Simulation summary

formula & space group & method & result \\
\hline
ordered SnTe$_{0.2}$S$_{0.8}$ & C2/m, no. 12 & r²SCAN+rVV10 & main component V$_{zz}$ of the EFG tensor at Te -11.1 ×10²¹ V/m²; η$_Q$(Te) 0.44 \\
BrCsO$_3$U & P2$_1$/m, no. 11 & r²SCAN+rVV10 & main component V$_{zz}$ of the EFG tensor at Br -12.0 ×10²¹ V/m²; η$_Q$(Br) 0.19; absolute value of eQV_zz/h at the bromine nucleus 89.9 MHz; max. NQR freq. (Br) 45.3 MHz \\
AuCu$_6$Zn$_{12}$ & R$\bar{3}$, no. 148 & DFT-r2SCAN & main component V$_{zz}$ of the EFG tensor at Cu 0.70 ×10²¹ V/m²; η$_Q$(Cu) 0.76; absolute value of eQV_zz/h at the copper nucleus 3.72 MHz; max. NQR freq. (Cu) 2.03 MHz \\
AlCs$_2$N$_5$O$_{15}$ & P3$_1$21, no. 152 & DFT-r2SCAN & main component V$_{zz}$ of the EFG tensor at Al 0.57 ×10²¹ V/m²; η$_Q$(Al) 0.62; absolute value of eQV_zz/h at the aluminum nucleus 2.01 MHz; max. NQR freq. (Al) 0.565 MHz \\
Al$_3$Cu$_2$Y$_2$ & C2/m, no. 12 & DFT-r2SCAN & main component V$_{zz}$ of the EFG tensor at Y 3.67 ×10²¹ V/m²; η$_Q$(Y) 0.64; main component V$_{zz}$ of the EFG tensor at Cu 3.19 ×10²¹ V/m²; η$_Q$(Cu) 0.62; absolute value of eQV_zz/h at the copper nucleus 17.0 MHz; max. NQR freq. (Cu) 9.02 MHz \\
HfTiCSe & P-3m1 & DFT-r2SCAN & main component V$_{zz}$ of the EFG tensor at Hf 3.83 ×10²¹ V/m²; η$_Q$(Hf) 0.00; absolute value of eQV_zz/h at the hafnium nucleus 312 MHz; max. NQR freq. (Hf) 66.8 MHz; main component V$_{zz}$ of the EFG tensor at Ti 1.41 ×10²¹ V/m²; η$_Q$(Ti) 0.00 \\
Mg$_{14}$SnZn & P$\bar{6}$m2, no. 187 & DFT-r2SCAN & main component V$_{zz}$ of the EFG tensor at Zn -0.32 ×10²¹ V/m²; η$_Q$(Zn) 0.00; absolute value of eQV_zz/h at the zinc nucleus 0.952 MHz; max. NQR freq. (Zn) 0.286 MHz; main component V$_{zz}$ of the EFG tensor at Sn 3.89 ×10²¹ V/m²; η$_Q$(Sn) 0.00 \\
CrIrMn$_2$ & P4/mmm, no. 123 & DFT-r2SCAN & main component V$_{zz}$ of the EFG tensor at Cr 1.94 ×10²¹ V/m²; η$_Q$(Cr) 0.00; absolute value of eQV_zz/h at the chromium nucleus 7.04 MHz; max. NQR freq. (Cr) 3.52 MHz; main component V$_{zz}$ of the EFG tensor at Mn 3.95 ×10²¹ V/m²; η$_Q$(Mn) 0.55 \\
apatite-type BrO$_{12}$Sr$_5$V$_3$ & - & DFT-r2SCAN & main component V$_{zz}$ of the EFG tensor at V -3.00 ×10²¹ V/m²; η$_Q$(V) 0.22; absolute value of eQV_zz/h at the vanadium nucleus 3.77 MHz; max. NQR freq. (V) 0.804 MHz; main component V$_{zz}$ of the EFG tensor at Br 2.58 ×10²¹ V/m²; η$_Q$(Br) 0.00 \\
AlLa$_3$S$_7$Zn & P6$_3$, no. 173 & DFT-r2SCAN & main component V$_{zz}$ of the EFG tensor at La 9.19 ×10²¹ V/m²; η$_Q$(La) 0.77; absolute value of eQV_zz/h at the lanthanum nucleus 45.8 MHz; max. NQR freq. (La) 9.18 MHz; main component V$_{zz}$ of the EFG tensor at Zn 16.2 ×10²¹ V/m²; η$_Q$(Zn) 0.00 \\
CaCrO$_8$P$_2$Sr & P$\bar{1}$, no. 2 & r²SCAN+U & main component V$_{zz}$ of the EFG tensor at Sr 3.11 ×10²¹ V/m²; η$_Q$(Sr) 0.56; absolute value of eQV_zz/h at the strontium nucleus 23.0 MHz; max. NQR freq. (Sr) 3.73 MHz; main component V$_{zz}$ of the EFG tensor at Ca -1.58 ×10²¹ V/m²; η$_Q$(Ca) 0.34 \\
CuNiP$_2$Zr$_4$ & Pm, no. 6 & DFT-r2SCAN & main component V$_{zz}$ of the EFG tensor at Ni 1.78 ×10²¹ V/m²; η$_Q$(Ni) 0.86; absolute value of eQV_zz/h at the nickel nucleus 6.97 MHz; max. NQR freq. (Ni) 3.89 MHz; main component V$_{zz}$ of the EFG tensor at Cu 2.84 ×10²¹ V/m²; η$_Q$(Cu) 0.51 \\
AuCuS$_4$ & P2/c, no. 13 & DFT-r2SCAN & main component V$_{zz}$ of the EFG tensor at Cu -0.96 ×10²¹ V/m²; η$_Q$(Cu) 0.76; absolute value of eQV_zz/h at the copper nucleus 5.10 MHz; max. NQR freq. (Cu) 2.79 MHz \\
CoMnP$_2$Zr & I$\bar{4}$m2, no. 119 & DFT-r2SCAN & main component V$_{zz}$ of the EFG tensor at Zr -3.84 ×10²¹ V/m²; η$_Q$(Zr) 0.00; absolute value of eQV_zz/h at the zirconium nucleus 16.4 MHz; max. NQR freq. (Zr) 4.91 MHz; main component V$_{zz}$ of the EFG tensor at Mn 0.35 ×10²¹ V/m²; η$_Q$(Mn) 0.00 \\
Co2NiSi2 & Pmma & DFT-r2SCAN & main component V$_{zz}$ of the EFG tensor at Ni 2.56 ×10²¹ V/m²; η$_Q$(Ni) 0.48; absolute value of eQV_zz/h at the nickel nucleus 10.0 MHz; max. NQR freq. (Ni) 5.20 MHz \\
Sc3Zr3MnBi2 & P-62m & DFT-r2SCAN & main component V$_{zz}$ of the EFG tensor at Bi 6.32 ×10²¹ V/m²; η$_Q$(Bi) 0.36; absolute value of eQV_zz/h at the bismuth nucleus 64.5 MHz; max. NQR freq. (Bi) 10.6 MHz \\
Br$_5$Cs$_2$NaPb & Cmc2$_1$, no. 36 & r²SCAN+rVV10 & main component V$_{zz}$ of the EFG tensor at Na 0.93 ×10²¹ V/m²; η$_Q$(Na) 0.68; absolute value of eQV_zz/h at the sodium nucleus 2.34 MHz; max. NQR freq. (Na) 1.26 MHz; main component V$_{zz}$ of the EFG tensor at Pb 8.19 ×10²¹ V/m²; η$_Q$(Pb) 0.75 \\
YNi4Sn2 & I4/mcm & DFT-r2SCAN & main component V$_{zz}$ of the EFG tensor at Sn 10.4 ×10²¹ V/m²; η$_Q$(Sn) 0.31 \\
Ca3Au9In2 & Immm & DFT-r2SCAN & main component V$_{zz}$ of the EFG tensor at In 4.29 ×10²¹ V/m²; η$_Q$(In) 0.93; absolute value of eQV_zz/h at the indium nucleus 80.1 MHz; max. NQR freq. (In) 12.4 MHz \\
MgMnF4 & Cmmm & r²SCAN+U & main component V$_{zz}$ of the EFG tensor at Mg 1.15 ×10²¹ V/m²; η$_Q$(Mg) 0.20; absolute value of eQV_zz/h at the magnesium nucleus 5.55 MHz; max. NQR freq. (Mg) 1.65 MHz; main component V$_{zz}$ of the EFG tensor at Mn 1.02 ×10²¹ V/m²; η$_Q$(Mn) 0.39 \\
AuLa$_4$S$_2$Se & P2/m, no. 10 & r²SCAN+rVV10 & main component V$_{zz}$ of the EFG tensor at Se 1.74 ×10²¹ V/m²; η$_Q$(Se) 0.82 \\
CoO$_6$RhTe & P$\bar{3}$1c, no. 163 & r²SCAN+U & main component V$_{zz}$ of the EFG tensor at Te 5.82 ×10²¹ V/m²; η$_Q$(Te) 0.01; main component V$_{zz}$ of the EFG tensor at O -11.3 ×10²¹ V/m²; η$_Q$(O) 0.51; absolute value of eQV_zz/h at the oxygen nucleus 6.99 MHz; max. NQR freq. (O) 2.00 MHz \\
Al$_3$N$_3$Sc$_2$Zr$_4$ & C2/c, no. 15 & DFT-r2SCAN & main component V$_{zz}$ of the EFG tensor at Sc 1.31 ×10²¹ V/m²; η$_Q$(Sc) 0.08; absolute value of eQV_zz/h at the scandium nucleus 6.98 MHz; max. NQR freq. (Sc) 1.50 MHz \\
antiperovskite Mn3SnN & Pm-3m & DFT-r2SCAN & main component V$_{zz}$ of the EFG tensor at Mn -6.50 ×10²¹ V/m²; η$_Q$(Mn) 0.29; absolute value of eQV_zz/h at the manganese nucleus 51.9 MHz; max. NQR freq. (Mn) 15.3 MHz; main component V$_{zz}$ of the EFG tensor at Sn 4.65 ×10²¹ V/m²; η$_Q$(Sn) 0.00 \\
Na3CeY3Se8 & R-3m & r²SCAN+rVV10 & main component V$_{zz}$ of the EFG tensor at Y 1.09 ×10²¹ V/m²; η$_Q$(Y) 0.57 \\
C$_2$MgO$_6$Sn & R$\bar{3}$, no. 148 & DFT-r2SCAN & main component V$_{zz}$ of the EFG tensor at Mg 0.012 ×10²¹ V/m²; η$_Q$(Mg) 0.00; absolute value of eQV_zz/h at the magnesium nucleus 0.058 MHz; max. NQR freq. (Mg) 0.017 MHz; main component V$_{zz}$ of the EFG tensor at Sn -2.87 ×10²¹ V/m²; η$_Q$(Sn) 0.00 \\
NbPd6Ag5 & Cmmm & DFT-r2SCAN & main component V$_{zz}$ of the EFG tensor at Nb 2.15 ×10²¹ V/m²; η$_Q$(Nb) 0.90; absolute value of eQV_zz/h at the niobium nucleus 16.7 MHz; max. NQR freq. (Nb) 2.58 MHz \\
Cu$_2$PdSr$_2$ & C2/c, no. 15 & DFT-r2SCAN & main component V$_{zz}$ of the EFG tensor at Sr 4.19 ×10²¹ V/m²; η$_Q$(Sr) 0.92; absolute value of eQV_zz/h at the strontium nucleus 30.9 MHz; max. NQR freq. (Sr) 4.78 MHz; main component V$_{zz}$ of the EFG tensor at Pd -9.05 ×10²¹ V/m²; η$_Q$(Pd) 0.37 \\
AgCl$_6$Li$_2$Na$_3$ & C2/m, no. 12 & DFT-r2SCAN & main component V$_{zz}$ of the EFG tensor at Li 0.014 ×10²¹ V/m²; η$_Q$(Li) 0.27; absolute value of eQV_zz/h at the lithium nucleus 0.014 MHz; max. NQR freq. (Li) 0.007 MHz; main component V$_{zz}$ of the EFG tensor at Ag 1.82 ×10²¹ V/m²; η$_Q$(Ag) 0.21 \\
BaNdAgTe2Se & Cmcm & r²SCAN+rVV10 & main component V$_{zz}$ of the EFG tensor at Te 14.2 ×10²¹ V/m²; η$_Q$(Te) 0.01; main component V$_{zz}$ of the EFG tensor at Se 9.30 ×10²¹ V/m²; η$_Q$(Se) 1 \\
CGa$_2$V$_6$ & I4/mmm, no. 139 & DFT-r2SCAN & main component V$_{zz}$ of the EFG tensor at Ga 0.44 ×10²¹ V/m²; η$_Q$(Ga) 0.00; absolute value of eQV_zz/h at the gallium nucleus 1.82 MHz; max. NQR freq. (Ga) 0.912 MHz; main component V$_{zz}$ of the EFG tensor at C -0.88 ×10²¹ V/m²; η$_Q$(C) 0.00 \\
InRbSb & C2/m, no. 12 & r²SCAN+rVV10 & main component V$_{zz}$ of the EFG tensor at Rb 1.27 ×10²¹ V/m²; η$_Q$(Rb) 0.18; absolute value of eQV_zz/h at the rubidium nucleus 4.09 MHz; max. NQR freq. (Rb) 2.05 MHz; main component V$_{zz}$ of the EFG tensor at In 4.57 ×10²¹ V/m²; η$_Q$(In) 0.96 \\